At the HISS level, the (100) face of Nb$_8$Co [I4/mmm] (film thickness 19.2 Å) (remark: doubtful: it includes the strain energy of another functional's geometry) shows a surface energy per unit area of 2.87 J/m².
At the PBEsol level, TaCo$_2$Cu [Fm$\bar{3}$m] shows a lattice parameter a of 5.772 Å.